Computed values

We ran ωB97M-V/SMD//B3LYP-D4 on the aqueous cleavage of the Si-H bond of Si(OSiH3)(SiH3)2-H (a cluster model of silicon's native oxide) by HF with H3O⁺ (3 extra explicit H2O, [preassociated etchant] = 1 M, associative mechanism) (remark: this method missed its lab check) and found that its ΔG(separated reactants → reactant complex) at 25 °C is 31.1 kJ/mol, its free energy of TS1 with respect to the isolated reactants at 25 °C (Si–F formation with 2 H transfers) is 56.6 kJ/mol, its free-energy difference at 25 °C (first intermediate, an adduct, minus separated reactants) is 44.6 kJ/mol, its relative Gibbs energy of TS2 (hydrogen transfer, 25 °C, separated reactants as zero) is 56.5 kJ/mol, its Gibbs free energy of the second intermediate (adduct) relative to the separated reactants at 25 °C is 55.6 kJ/mol and its ΔG of the third saddle point relative to separated reactants, concerted Si-H breaking and H transfer, 25 °C is 82.1 kJ/mol.
When the solution-phase (aqueous) cleavage of Si-O in Si(OH)3-OH by the OH⁻ ion (4 added explicit waters, c(etchant) = 1 mol/L, along the associative path) is calculated with ωB97M-V/SMD//B3LYP-D4 (remark: this method missed its lab check), the ΔG(separated reactants → reactant complex) at 25 °C is -10.8 kJ/mol, the Gibbs free energy change at 25 °C from the separated reactants to transition state 1 (Si-O bond-forming step) is 38.6 kJ/mol, the Gibbs free energy of the intermediate (adduct) relative to the separated reactants at 25 °C is 9.0 kJ/mol, the ΔG‡(TS2) with respect to the separated reactants for Si–O bond scission at 25 °C is 36.5 kJ/mol and the free energy of the product complex with respect to the isolated reactants at 25 °C is -11.6 kJ/mol.
When the HF-mediated scission of the Si–O bond of Si(CH2NH2)(OH)2-OSiH3, a cluster model of a low-κ film or a silane monolayer, in water (3 added explicit waters, c(etchant) = 1 mol/L, along the associative path) is calculated with PBE0-D3(BJ)/SMD//B3LYP-D4 (remark: this method missed its lab check), the ΔG(separated reactants → reactant complex) at 25 °C is -40.6 kJ/mol, the Gibbs free energy change at 25 °C from the separated reactants to transition state 1 (Si-F bond-forming step) is -5.7 kJ/mol, the Gibbs free energy of the intermediate (adduct) relative to the separated reactants at 25 °C is -21.4 kJ/mol, the ΔG‡(TS2) with respect to the separated reactants for Si–O bond scission at 25 °C is 12.1 kJ/mol and the free energy of the product complex with respect to the isolated reactants at 25 °C is -20.5 kJ/mol.
When the aqueous-phase F⁻ + SiF3-SiF3 step cleaving the Si-Si bond (cluster representation of silicon) (3 added explicit waters, c(etchant) = 1 mol/L, along the associative path) is calculated with r2SCAN-D4/SMD//B3LYP-D4 (remark: this method missed its lab check), the ΔG(separated reactants → reactant complex) at 25 °C is 10.7 kJ/mol, the free-energy difference at 25 °C (first intermediate, an adduct, minus separated reactants) is -48.9 kJ/mol, the ΔG‡ of TS2 measured from the separated reactants at 25 °C (Si–F formation with 3 H transfers) is -35.9 kJ/mol, the Gibbs free energy of the second intermediate (adduct) relative to the separated reactants at 25 °C is -74.6 kJ/mol, the ΔG_rel(TS3) vs. separated reactants, Si-Si dissociation, 25 °C is -20.7 kJ/mol and the relative free energy ΔG of the bond-cleaved intermediate Int3 bearing a new group on the centre at 25 °C (separated reactants taken as zero) is -37.1 kJ/mol.
When aqueous-phase scission of the germanium–oxygen bond in Ge(OGeH3)2(OH)-OGeH3 (a molecular model for GeO2) by the F⁻ ion (3 added explicit waters, c(etchant) = 1 mol/L, along the associative path) is calculated with LC-ωPBE-D3(BJ)/SMD//B3LYP-D4 (remark: this method missed its lab check), the ΔG(separated reactants → reactant complex) at 25 °C is 29.5 kJ/mol, the Gibbs free energy change at 25 °C from the separated reactants to transition state 1 (Ge-F bond-forming step) is 41.4 kJ/mol, the free-energy difference at 25 °C (first intermediate, an adduct, minus separated reactants) is 31.6 kJ/mol, the ΔG(TS2, 2 H transfers) vs. separated reactants at 25 °C is 81.8 kJ/mol, the Gibbs free energy of the second intermediate (adduct) relative to the separated reactants at 25 °C is 83.0 kJ/mol and the ΔG(INT3, adduct) vs. separated reactants at 25 °C is 85.1 kJ/mol.
We ran PBE0-D3(BJ)/SMD//B3LYP-D4 on the aqueous cleavage of the Si-Si bond of SiF2-Si on an edge of a ten-atom cage cut from silicon and capped with H, as on a (100) face (a cluster model of silicon) by OH⁻ with N(CH3)4⁺ (3 further explicit waters, etchant at 1 mol/L, its parts already together, associative path) (remark: this method missed its lab check) and found that its ΔG(separated reactants → reactant complex) at 25 °C is 27.6 kJ/mol, its free-energy difference at 25 °C (first intermediate, an adduct, minus separated reactants) is -50.3 kJ/mol, its G_rel of the second TS (Si–Si bond rupture, 25 °C, zero at the isolated reactants) is -32.3 kJ/mol, its Gibbs free energy change at 25 °C from the separated reactants to the second intermediate, with the bond broken and a new group bonded to the central atom is -41.4 kJ/mol, its free energy of the third activated complex (H transfer) relative to the sum of the individual reactant free energies at 25 °C is -43.0 kJ/mol and its free energy of the product complex with respect to the isolated reactants at 25 °C is -132.0 kJ/mol.
We ran ωB97M-V/C-PCM//B3LYP-D4 on scission of the Hf–O linkage in Hf(OH)3–OY(OH)2(H2O) (cluster representing doped or mixed HfO2) by H2O2 in water, with no O–O cleavage of the etchant (3 additional explicit H₂O, etchant at 1 mol L⁻¹, path starting with binding of the new group at the metal center) (remark: this method missed its lab check; includes the metal's uptake of water; the metal may hold too few waters; forms with a further bridge, which can be much lower, were left out) and found that its ΔG(separated reactants → reactant complex) at 25 °C is -135.3 kJ/mol, its ΔG at 25 °C from the separated reactants to the first transition state (Hf–O bond formation with hydrogen transfer) is -134.7 kJ/mol, its relative free energy ΔG of IM1 at 25 °C (bond still intact, new ligand other than water at the metal centre, separated reactants taken as zero) is -176.8 kJ/mol, its ΔG(TS2, 2 H transfers) vs. separated reactants at 25 °C is -161.7 kJ/mol, its G(INT2) − G(separated reactants) at 25 °C (bond intact, new non-aqua ligand on the metal) is -179.4 kJ/mol and its TS3 free energy vs. free reactants (Hf-O bond rupture, 25 °C) is -112.6 kJ/mol.
When acidic hydrolytic cleavage of the Sc-O bond joining Sc(OH)2(H2O) and OSi(OH)3 by H3O⁺ in aqueous solution, as a cluster model of scandium silicate (3 extra explicit H2O, [etchant] = 1 M, hydrolysis pathway) is calculated with ωB97M-V/C-PCM//B3LYP-D4 (remark: this method missed its lab check; includes the metal's uptake of water; the metal may hold too few waters; forms with a further bridge, which can be much lower, were left out), the ΔG(separated reactants → reactant complex) at 25 °C is -99.5 kJ/mol, the activation free energy ΔG‡ for breaking the Sc-O bond at 25 °C (referenced to infinitely separated reactants) is -35.0 kJ/mol and the free energy of the product complex with respect to the isolated reactants at 25 °C is -78.9 kJ/mol.
We ran LC-ωPBE-D3(BJ)/SMD//B3LYP-D4 on solution-phase (water) cleavage of Ge-H in cluster GeH(SiH3)2-H representing SiGe, by H2O aided by H3PO4 (explicit solvation by 3 extra waters, 1 molar etchant, direct channel, not via an adduct) (remark: this method missed its lab check) and found that its ΔG(separated reactants → reactant complex) at 25 °C is 29.8 kJ/mol, its activation free energy ΔG‡ for Ge–H scission with Ge–O bond formation and H transfer at 25 °C (referenced to infinitely separated reactants) is 151.8 kJ/mol and its free energy of the product complex with respect to the isolated reactants at 25 °C is 37.1 kJ/mol.
We ran ωB97M-V/C-PCM//B3LYP-D4 on NH2O⁻ attack on cluster-modeled low-k organosilicate (Si(OSiH3)2(OH)-CH3) in water with Si-C bond rupture (3 added explicit waters, c(etchant) = 1 mol/L, along the associative path) (remark: this method missed its lab check) and found that its ΔG(separated reactants → reactant complex) at 25 °C is -22.5 kJ/mol, its Gibbs energy of the first transition state relative to the separated reactants (2 Si-O bonds form and H transfer, 25 °C) is 108.3 kJ/mol, its Gibbs free energy of the intermediate (adduct) relative to the separated reactants at 25 °C is 59.9 kJ/mol, its Gibbs free energy of TS2 (Si–C bond cleavage with H transfer) relative to the separated reactants at 25 °C is 125.1 kJ/mol and its free energy of the product complex with respect to the isolated reactants at 25 °C is -96.7 kJ/mol.
When the aqueous cleavage of the Ge-O bond of Ge(GeH3)3-OGeH3 (a cluster model of germanium's native oxide) by H2O2 (keeping its O-O bond) (explicit solvation by 3 extra waters, 1 molar etchant, direct channel, not via an adduct) is calculated with PBE0-D3(BJ)/SMD//B3LYP-D4 (remark: this method missed its lab check), the ΔG(separated reactants → reactant complex) at 25 °C is 14.8 kJ/mol and the free energy of the product complex with respect to the isolated reactants at 25 °C is 21.5 kJ/mol.
We ran r2SCAN-D4/SMD//B3LYP-D4 on the wet-etch step in which H2SO4 in water breaks the Ga-N bond of the GaN cluster model Ga(OH)2(H2O)-NHGa(OH)2(H2O) (1 M pre-complexed etchant, +3 explicit H2O, new metal-ligand bond forms first) (remark: this method missed its lab check; includes the metal's uptake of water; the metal may hold too few waters; forms with a further bridge, which can be much lower, were left out) and found that its ΔG(separated reactants → reactant complex) at 25 °C is -60.9 kJ/mol, its Gibbs free energy change at 25 °C from the separated reactants to transition state 1 (Ga-O bond-forming step) is -38.6 kJ/mol, its Gibbs free energy of the intermediate (bond intact, new non-water ligand on the metal) relative to the separated reactants at 25 °C is -82.6 kJ/mol and its free energy of the product complex with respect to the isolated reactants at 25 °C is -94.0 kJ/mol.
When the cleavage of the Si–O bond in the Ti silicate model cluster SiF3-OTi(OH)3 by aqueous HF in the presence of H3O⁺ (3 extra explicit H2O, [preassociated etchant] = 1 M, associative mechanism) is calculated with ωB97M-V/SMD//B3LYP-D4 (remark: this method missed its lab check; includes the metal's uptake of water; the metal may hold too few waters; forms with a further bridge, which can be much lower, were left out), the ΔG(separated reactants → reactant complex) at 25 °C is -10.0 kJ/mol, the free energy of TS1 with respect to the isolated reactants at 25 °C (Si–F formation with 2 H transfers) is -3.1 kJ/mol, the free-energy difference at 25 °C (first intermediate, an adduct, minus separated reactants) is -38.1 kJ/mol, the Gibbs free energy change ΔG on going from the separated reactants to the second TS (Si–O bond formation) at 25 °C is -18.2 kJ/mol, the Gibbs free energy of the second intermediate (adduct) relative to the separated reactants at 25 °C is -39.3 kJ/mol and the Gibbs free energy of TS3 (Si-O bond cleavage and H transfer) relative to the separated reactants at 25 °C is -7.0 kJ/mol.
We ran ωB97M-V/C-PCM//B3LYP-D4 on Ge–O bond cleavage in Ge(OH)3-OSiH3 (a cluster model of SiGe oxide) by H3PO4 in aqueous solution (no explicit water beyond the model, etchant concentration 1 mol·L⁻¹, associative mechanism) (remark: this method missed its lab check) and found that its ΔG(separated reactants → reactant complex) at 25 °C is 25.6 kJ/mol, its ΔG at 25 °C from the separated reactants to the first transition state (Ge–O bond formation with hydrogen transfer) is 33.0 kJ/mol, its Gibbs free energy of the intermediate (adduct) relative to the separated reactants at 25 °C is 29.2 kJ/mol, its ΔG‡(TS2) with respect to the separated reactants for Ge–O bond scission at 25 °C is 36.7 kJ/mol and its free energy of the product complex with respect to the isolated reactants at 25 °C is 29.8 kJ/mol.
When the breaking of the Si-N bond of the SiN_x model cluster Si(NHSiH3)2(OH)-NHSiH3 by the H3PO4/H3O⁺ pair in water (3 extra explicit H2O, [preassociated etchant] = 1 M, associative mechanism) is calculated with ωB97M-V/SMD//B3LYP-D4 (remark: this method missed its lab check), the ΔG(separated reactants → reactant complex) at 25 °C is 18.0 kJ/mol, the Gibbs free energy change at 25 °C from the separated reactants to transition state 1 (Si-O bond-forming step) is 43.9 kJ/mol, the free-energy difference at 25 °C (first intermediate, an adduct, minus separated reactants) is 20.4 kJ/mol, the Gibbs free energy of the second intermediate (adduct) relative to the separated reactants at 25 °C is -1.0 kJ/mol, the relative Gibbs energy of TS2 (hydrogen transfer, 25 °C, separated reactants as zero) is 8.3 kJ/mol and the ΔG(INT3, adduct) vs. separated reactants at 25 °C is -1.6 kJ/mol.
When HF2⁻-mediated Sn–O bond scission in the SnO2 model cluster Sn(OH)F2-OSn(OH)3 in water (3 additional explicit H₂O, etchant at 1 mol L⁻¹, path starting with binding of the new group at the metal center) is calculated with LC-ωPBE-D3(BJ)/SMD//B3LYP-D4 (remark: this method missed its lab check; includes the metal's uptake of water; the metal may hold too few waters; forms with a further bridge, which can be much lower, were left out), the ΔG(separated reactants → reactant complex) at 25 °C is -135.7 kJ/mol, the ΔG at 25 °C from the separated reactants to the first transition state (Sn–F bond formation with hydrogen transfer) is -101.8 kJ/mol, the relative free energy ΔG of IM1 at 25 °C (bond still intact, new ligand other than water at the metal centre, separated reactants taken as zero) is -172.2 kJ/mol, the Gibbs energy of the second transition state relative to the separated reactants (Sn-F forms, Sn-O breaks and H transfer, 25 °C) is -100.0 kJ/mol, the G(INT2) − G(separated reactants) at 25 °C (bond intact, new non-aqua ligand on the metal) is -189.6 kJ/mol and the Gibbs energy of the third transition state relative to the separated reactants (Sn-O forms and Sn-O breaks, 25 °C) is -104.3 kJ/mol.
When aqueous-phase scission of the zirconium–oxygen bond in Zr(OH)3-OZr(OH)3 (a molecular model for ZrO2) by the F⁻ ion (6 additional explicit H₂O, etchant at 1 mol L⁻¹, path starting with binding of the new group at the metal center) is calculated with r2SCAN-D4/SMD//B3LYP-D4 (remark: this method missed its lab check; includes the metal's uptake of water; the metal may hold too few waters; forms with a further bridge, which can be much lower, were left out), the ΔG(separated reactants → reactant complex) at 25 °C is -86.8 kJ/mol, the Gibbs free energy change at 25 °C from the separated reactants to transition state 1 (Zr-F bond-forming step) is -51.5 kJ/mol, the Gibbs free energy of the intermediate (bond intact, new non-water ligand on the metal) relative to the separated reactants at 25 °C is -118.1 kJ/mol, the ΔG‡(TS2) with respect to the separated reactants for Zr–O bond scission at 25 °C is -70.1 kJ/mol and the free energy of the product complex with respect to the isolated reactants at 25 °C is -101.5 kJ/mol.
We ran LC-ωPBE-D3(BJ)/SMD//B3LYP-D4 on aqueous-phase In–O bond scission via O-attack of NH2OH on the In2O3 model cluster In(OH)2(H2O)-OIn(OH)2(H2O) (3 additional explicit H₂O, etchant at 1 mol L⁻¹, path starting with binding of the new group at the metal center) (remark: this method missed its lab check; includes the metal's uptake of water; the metal may hold too few waters; forms with a further bridge, which can be much lower, were left out) and found that its ΔG(separated reactants → reactant complex) at 25 °C is -35.6 kJ/mol, its Gibbs free energy change at 25 °C from the separated reactants to transition state 1 (In-N bond-forming step) is -21.8 kJ/mol, its relative free energy ΔG of IM1 at 25 °C (bond still intact, new ligand other than water at the metal centre, separated reactants taken as zero) is -62.4 kJ/mol, its Gibbs energy of TS II relative to the separated reactants, In–O bond formation and In–N bond cleavage, 25 °C is -12.7 kJ/mol, its G(INT2) − G(separated reactants) at 25 °C (bond intact, new non-aqua ligand on the metal) is -43.3 kJ/mol and its free energy of the product complex with respect to the isolated reactants at 25 °C is -22.9 kJ/mol.
We ran PBE0-D3(BJ)/SMD//B3LYP-D4 on the aqueous cleavage of the Si-N bond of SiF3-N(CH3)2 (a cluster model of SiCN) by H3PO4 (3 further explicit waters, etchant at 1 mol/L, associative path) (remark: this method missed its lab check) and found that its ΔG(separated reactants → reactant complex) at 25 °C is 26.1 kJ/mol, its free energy of TS1 with respect to the isolated reactants at 25 °C (Si–O formation with 4 H transfers) is 31.1 kJ/mol, its free-energy difference at 25 °C (first intermediate, an adduct, minus separated reactants) is -50.6 kJ/mol, its Gibbs free energy change ΔG on going from the separated reactants to the second TS (Si–O bond formation) at 25 °C is -19.5 kJ/mol, its Gibbs free energy of the second intermediate (adduct) relative to the separated reactants at 25 °C is -55.2 kJ/mol and its ΔG(INT3, adduct) vs. separated reactants at 25 °C is -52.4 kJ/mol.
We ran ωB97M-V/SMD//B3LYP-D4 on the aqueous cleavage of the Zr-O bond of ZrF3-OSi(OH)3 (a cluster model of a silicate of Zr) by OH⁻ (3 further explicit waters, etchant at 1 mol/L, hydrolysis) (remark: this method missed its lab check; includes the metal's uptake of water; the metal may hold too few waters; forms with a further bridge, which can be much lower, were left out) and found that its ΔG(separated reactants → reactant complex) at 25 °C is -129.9 kJ/mol, its activation free energy ΔG‡ for breaking the Zr-O bond at 25 °C (referenced to infinitely separated reactants) is -83.5 kJ/mol and its free energy of the product complex with respect to the isolated reactants at 25 °C is -108.3 kJ/mol.
We ran ωB97M-V/SMD//B3LYP-D4 on the cleavage of the Ge–Ge bond in the Ge cluster model GeH(GeH3)2-GeH3 by aqueous NH2O⁻ (explicit solvation by 3 extra waters, 1 molar etchant, direct channel, not via an adduct) (remark: this method missed its lab check) and found that its ΔG(separated reactants → reactant complex) at 25 °C is 24.6 kJ/mol, its Gibbs free energy of the intermediate (bond cleaved, new group on the central atom) relative to the separated reactants at 25 °C is 77.8 kJ/mol, its relative Gibbs energy of TS2 (hydrogen transfer, 25 °C, separated reactants as zero) is 125.3 kJ/mol and its free energy of the product complex with respect to the isolated reactants at 25 °C is 43.6 kJ/mol.
We ran PBE0-D3(BJ)/SMD//B3LYP-D4 on the attack of OH⁻, accompanied by N(CH3)4⁺, that cleaves the Ge–Si bond of GeH3-SiH3 (a molecular model of SiGe) in water (3 additional explicit water molecules, 1 M preassociated etchant, direct pathway without adduct formation) (remark: this method missed its lab check) and found that its ΔG(separated reactants → reactant complex) at 25 °C is 24.7 kJ/mol, its Gibbs free energy of the first transition state (Ge-O bond formation and Ge-Si bond cleavage) relative to the separated reactants at 25 °C is 104.7 kJ/mol, its Gibbs free energy of the intermediate (bond cleaved, new group on the central atom) relative to the separated reactants at 25 °C is 96.6 kJ/mol, its relative Gibbs energy of TS2 (hydrogen transfer, 25 °C, separated reactants as zero) is 104.5 kJ/mol and its free energy of the product complex with respect to the isolated reactants at 25 °C is 27.8 kJ/mol.
We ran r2SCAN-D4/SMD//B3LYP-D4 on the aqueous oxidation of the Si-C bond of Si(OSiH3)(OH)2-CH3 (a cluster model of a low-k organosilicate) by HO2⁻ (3 further explicit waters, etchant at 1 mol/L, multistep oxidation) (remark: this method missed its lab check) and found that its ΔG(separated reactants → reactant complex) at 25 °C is -17.6 kJ/mol, its Gibbs free energy change at 25 °C from the separated reactants to transition state 1 (Si-O bond-forming step) is 32.4 kJ/mol, its Gibbs free energy of the intermediate (adduct) relative to the separated reactants at 25 °C is 10.8 kJ/mol, its ΔG of TS2 relative to the separated reactants (C–O formation, Si–C and O–O cleavage, H transfer, 25 °C) is 59.9 kJ/mol and its free energy of the product complex with respect to the isolated reactants at 25 °C is -335.9 kJ/mol.
We ran LC-ωPBE-D3(BJ)/SMD//B3LYP-D4 on the aqueous cleavage of the Si-N bond of Si(OH)2F-NHSiH3 (a cluster model of silicon nitride) by HF with HCl (3 further explicit waters, etchant at 1 mol/L, its parts already together, associative path) (remark: this method missed its lab check) and found that its ΔG(separated reactants → reactant complex) at 25 °C is 18.0 kJ/mol, its Gibbs free energy change at 25 °C from the separated reactants to transition state 1 (Si-F bond-forming step) is 34.1 kJ/mol, its Gibbs free energy of the intermediate (adduct) relative to the separated reactants at 25 °C is -21.5 kJ/mol, its ΔG‡(TS2) with respect to the separated reactants for Si–N bond scission at 25 °C is -5.3 kJ/mol and its free energy of the product complex with respect to the isolated reactants at 25 °C is -61.0 kJ/mol.
When the aqueous cleavage of the Si-O bond of Si(OSi(OH)3)F2-OSi(OH)3 (a cluster model of SiO2) by HF2⁻ (3 added explicit waters, c(etchant) = 1 mol/L, along the associative path) is calculated with ωB97M-V/SMD//B3LYP-D4 (remark: this method missed its lab check), the ΔG(separated reactants → reactant complex) at 25 °C is -9.0 kJ/mol, the Gibbs free energy change at 25 °C from the separated reactants to transition state 1 (Si-F bond-forming step) is 18.2 kJ/mol, the free-energy difference at 25 °C (first intermediate, an adduct, minus separated reactants) is -11.3 kJ/mol, the G_rel of the second TS (H transfer and Si–F bond formation, 25 °C, zero at the isolated reactants) is 7.3 kJ/mol, the Gibbs free energy of the second intermediate (adduct) relative to the separated reactants at 25 °C is -12.4 kJ/mol and the ΔG(INT3, adduct) vs. separated reactants at 25 °C is -23.1 kJ/mol.
When the breaking of the Si–O bond of Si(OH)2–O by water, with NH3 as helper, in aqueous solution, in the Si(OH)2O(SiH2O)3 ring representing SiO2 (3 added explicit waters, c(etchant) = 1 mol/L, along the associative path) is calculated with ωB97M-V/C-PCM//B3LYP-D4 (remark: this method missed its lab check), the ΔG(separated reactants → reactant complex) at 25 °C is 20.6 kJ/mol, the ΔG at 25 °C from the separated reactants to the first transition state (Si–O bond formation with hydrogen transfer) is 58.3 kJ/mol, the Gibbs free energy of the intermediate (adduct) relative to the separated reactants at 25 °C is 44.7 kJ/mol, the ΔG‡(TS2) with respect to the separated reactants for Si–O bond scission at 25 °C is 68.4 kJ/mol and the free energy of the product complex with respect to the isolated reactants at 25 °C is 19.8 kJ/mol.
When the acidic hydrolysis of Si(OH)3-F with H3O⁺ in aqueous solution (Si–F bond scission) (4 added explicit waters, c(etchant) = 1 mol/L, along the associative path) is calculated with LC-ωPBE-D3(BJ)/SMD//B3LYP-D4 (remark: this method missed its lab check; probably too high, as the hydronium must stay beside the bond), the ΔG(separated reactants → reactant complex) at 25 °C is 21.2 kJ/mol, the Gibbs free energy change at 25 °C from the separated reactants to transition state 1 (Si-O bond-forming step) is 51.3 kJ/mol, the Gibbs free energy of the intermediate (adduct) relative to the separated reactants at 25 °C is 42.3 kJ/mol, the ΔG_TS2 (Si-F breaking + 3 H transfers, T = 25 °C, relative to the free reactants) is 89.1 kJ/mol and the free energy of the product complex with respect to the isolated reactants at 25 °C is 49.3 kJ/mol.
We ran r2SCAN-D4/SMD//B3LYP-D4 on H3PO4 attack on the Hf-O bond of the cluster Hf(OH)3-OZr(OH)3 representing doped or mixed HfO2, aqueous phase (3 additional explicit H₂O, etchant at 1 mol L⁻¹, path starting with binding of the new group at the metal center) (remark: this method missed its lab check; includes the metal's uptake of water; the metal may hold too few waters; forms with a further bridge, which can be much lower, were left out) and found that its ΔG(separated reactants → reactant complex) at 25 °C is -95.9 kJ/mol, its Gibbs free energy change at 25 °C from the separated reactants to transition state 1 (Hf-O bond-forming step) is -88.7 kJ/mol, its relative free energy ΔG of IM1 at 25 °C (bond still intact, new ligand other than water at the metal centre, separated reactants taken as zero) is -140.8 kJ/mol, its G(INT2) − G(separated reactants) at 25 °C (bond intact, new non-aqua ligand on the metal) is -108.4 kJ/mol, its TS3 free energy vs. free reactants (Hf-O bond rupture, 25 °C) is -92.7 kJ/mol and its free energy of the product complex with respect to the isolated reactants at 25 °C is -118.6 kJ/mol.
We ran LC-ωPBE-D3(BJ)/SMD//B3LYP-D4 on the aqueous cleavage of the In-N bond of In(OH)F(H2O)-NHIn(OH)2(H2O) (a cluster model of InN) by F⁻ (3 further explicit waters, etchant at 1 mol/L, a path on which the metal first binds the new group) (remark: this method missed its lab check; includes the metal's uptake of water; the metal may hold too few waters; forms with a further bridge, which can be much lower, were left out) and found that its ΔG(separated reactants → reactant complex) at 25 °C is -12.7 kJ/mol, its Gibbs free energy of the first transition state (In-F bond formation and In-O bond cleavage) relative to the separated reactants at 25 °C is 18.8 kJ/mol, its Gibbs free energy of the intermediate (bond intact, new non-water ligand on the metal) relative to the separated reactants at 25 °C is -14.9 kJ/mol and its free energy of the product complex with respect to the isolated reactants at 25 °C is -31.0 kJ/mol.
When Sc-N bond breaking by HF(aq) plus H3O⁺(aq) in ScN modeled as a ScCl2(H2O)-NHSc(OH)2(H2O) cluster (1 M pre-complexed etchant, +3 explicit H2O, new metal-ligand bond forms first) is calculated with ωB97M-V/SMD//B3LYP-D4 (remark: this method missed its lab check; includes the metal's uptake of water; the metal may hold too few waters; forms with a further bridge, which can be much lower, were left out), the ΔG(separated reactants → reactant complex) at 25 °C is -176.2 kJ/mol, the Gibbs free energy change at 25 °C from the separated reactants to transition state 1 (Sc-F bond-forming step) is -148.4 kJ/mol, the Gibbs free energy of the intermediate (bond intact, new non-water ligand on the metal) relative to the separated reactants at 25 °C is -210.5 kJ/mol and the free energy of the product complex with respect to the isolated reactants at 25 °C is -278.3 kJ/mol.
When Si-Br bond cleavage in Si(SiH3)3-Br (cluster model of halogen-etched Si) by aqueous OH⁻ (explicit solvation by 6 extra waters, 1 molar etchant, direct channel, not via an adduct) is calculated with ωB97M-V/C-PCM//B3LYP-D4 (remark: this method missed its lab check), the ΔG(separated reactants → reactant complex) at 25 °C is 30.0 kJ/mol and the free energy of the product complex with respect to the isolated reactants at 25 °C is -93.6 kJ/mol.
When the aqueous cleavage of the Si-N bond of SiF3-NHSiH3 (a cluster model of silicon nitride) by H3PO4 (6 further explicit waters, etchant at 1 mol/L, associative path) is calculated with LC-ωPBE-D3(BJ)/SMD//B3LYP-D4 (remark: this method missed its lab check), the ΔG(separated reactants → reactant complex) at 25 °C is 31.8 kJ/mol, the Gibbs free energy change at 25 °C from the separated reactants to transition state 1 (Si-O bond-forming step) is 36.1 kJ/mol, the free-energy difference at 25 °C (first intermediate, an adduct, minus separated reactants) is 11.9 kJ/mol, the relative Gibbs energy of TS2 (hydrogen transfer, 25 °C, separated reactants as zero) is 18.3 kJ/mol, the Gibbs free energy of the second intermediate (adduct) relative to the separated reactants at 25 °C is -1.6 kJ/mol and the Gibbs energy ΔG of transition state 3 (silicon–oxygen bond formation) at 25 °C with respect to the reactants at infinite separation is 14.5 kJ/mol.